- hexagonal Mo₂NbTiN₄ in No. 187, (112̄0)-oriented surface, t_film = 5.7 Å: HSE06 (remark: doubtful: it includes the strain energy of another functional's geometry) E_surf 2.53 J/m²
- orthorhombic CrCa₃N₃ in No. 63, neutral missing Ca atom (site 1 of 2), 28-atom host supercell, chemical potentials taken from the elemental phases: HSE06 (remark: doubtful: it includes the strain energy of another functional's geometry) formation energy E_f 1.97 eV
- MoTiSe₄, As at the Se position (next to 1 Mo and 2 Ti) in a sheet, x_As = 6.25%: v2-sregTM DOS within ~0.4 eV of EF 0.560 states/eV per atom
- Sc3SiC in Pm-3m, As substituting for Si, 1 in 7: GAM (remark: doubtful: it includes the strain energy of another functional's geometry) ΔE_sub -0.23 eV
- Lu8CNO6 in Fm-3m: MACE-MPA-0 (machine-learned potential) incompressibility 153 GPa
- Ga8Al2N4As3P3 in Pm: HSE06 DOS within ~0.4 eV of EF 0.044 states/eV per atom
- tetragonal RhIrBaB₂ in No. 119: PBEsol (remark: without LO-TO splitting) maximum zone-center phonon frequency (no LO-TO splitting) 574 cm^-1
- tetragonal Zn₂PCl in No. 122: mBEEF formation enthalpy -0.61 eV atom⁻¹
- monoclinic IrTe₅ in No. 12, (010)-oriented surface, t_film = 4.1 Å: r2SCAN+SOC WF 4.41 eV
- hexagonal InPdLa in No. 189, (101̄0)-oriented surface, t_film = 19.7 Å: r2SCAN DOS within ~0.2 eV of EF 0.754 states/eV per atom
- Zr3IrRh2Zn3 in P-62m: PBEsol c33 157.2 GPa, c44 66.51 GPa, Poisson's ratio (Hill) 0.370, polycrystalline longitudinal sound velocity 4.745 km s⁻¹, S-wave velocity of the polycrystalline material 2.153 km s⁻¹, Debye temperature ΘD from the average sound velocity 284.9 K
- orthorhombic V₄Hf₄Si₃Ge in No. 38: SOGGA (remark: doubtful: it includes the strain energy of another functional's geometry) formation enthalpy -0.78 eV atom⁻¹
- trigonal Cu₂Mg₂Ba₃Sb₄ in No. 164: HSE06 calculated widest DOS gap near the Fermi level EF 0.741 eV, calculated HOMO-LUMO energy gap ΔEHL 0.741 eV
- In3Ga2As3Sb2 in F222, Ge substituting for Ga, 1 in 6: r2SCAN ΔE_sub 1.20 eV
- trigonal Al₂Pd₃Hf in No. 164, (101̄0)-oriented surface, t_film = 3.8 Å: PBEsol WF 3.72 eV
- monoclinic Bi₂Sb₂SeTe₅ in No. 12, Sn at the Bi position, 1 of 6 replaced: N12 (remark: doubtful: it includes the strain energy of another functional's geometry) ΔE_sub 0.33 eV
- CoCu5Al4 in C2/m: PBEsol volume per atom 13.1 A^3/atom
- triclinic Al₂ZnSe₃Te in No. 1, neutral missing Te atom, 35-atom host supercell, chemical potentials taken from the elemental phases: MACE-MPA-0 (machine-learned potential) formation energy E_f 2.81 eV
- 5H-AlCaSi: HSE06 DOS within ~0.4 eV of EF 0.274 states/eV per atom
- tetragonal LaSb (lanthanum antimonide) in No. 123, (110)-oriented surface, t_film = 11.7 Å: MGGAC (remark: doubtful) DOS within ~0.2 eV of EF 0.425 states/eV per atom
- monoclinic W₂S₃Te in No. 10: TASK calculated bandgap 1.09 eV
- FeMn₃, (0001) thin film, film thickness ca. 12 Å, {0001} surface in the underlying hexagonal setting, Ni substitution at the outermost Fe positions: HSE06 calculated bandgap 0.00 eV
- tetragonal Co₃Fe₂Mn in No. 123: PBEsol formation enthalpy -0.01 eV atom⁻¹
- tetragonal Pb₂AlTi₅ in No. 140, (101)-oriented surface, t_film = 4.6 Å: HSE06 (remark: doubtful: it includes the strain energy of another functional's geometry) E_surf 1.51 J/m²
- tetragonal Ag₃IrY₄ in No. 123, (110)-oriented surface, t_film = 12.4 Å: vdW-DF-C09 (remark: doubtful) DOS within ~0.2 eV of EF 0.774 states/eV per atom
- monoclinic KH₃Cu₂P₂O₈F₂ in No. 12, neutral missing H atom (2-fold site), simulation box of 36 atoms: r2SCAN average outward movement of the atoms coordinating the defect site 0.116 Å, largest host-atom relaxation distance 0.650 Å
- tetragonal AlFeSi in No. 107, neutral Fe-on-Si antisite, simulation box of 27 atoms: TM DOS within ~0.4 eV of EF 0.252 states/eV per atom, spin polarisation in the vicinity of the Fermi level 5.73 %, net spin magnetic moment per cell 9.879 μ_B, largest local magnetic moment (spin contribution) 2.269 μ_B
- YScAgCu in F-43m: r2SCAN a-axis length 6.894 Å, mass per unit volume 6.188 g/cm³, average nearest-neighbour interatomic distance 2.985 Å, shortest interatomic contact 2.985 Å
- rhombohedral Hf₂CSb in No. 166, Si at the Sb position, 1 of 7 replaced: r2SCAN a-axis length 3.409 Å, lattice constant c 20.68 Å, ⟨dNN⟩ (dopant site, 12-fold coordination) 3.162 Å, per-atom volume change ΔV/V0 -1.454 %
- hexagonal Ti₄SiC₂Sb in No. 187, neutral Si-on-C antisite, 32-atom host supercell, chemical potentials taken from the elemental phases: LDA (remark: doubtful: it includes the strain energy of another functional's geometry) formation energy E_f 2.44 eV
- TiRu2Pt2Al3 in P4mm: PBEsol formation enthalpy -0.87 eV atom⁻¹
- TiRh2Ni in P4/mmm: HSE06 DOS within ~0.4 eV of EF 0.615 states/eV per atom